r2SCAN with independent particles and HSE06's gap gives monoclinic diboron trisulfide (space group P2₁/c) an α at λ = 589 nm of 0.00 per μm.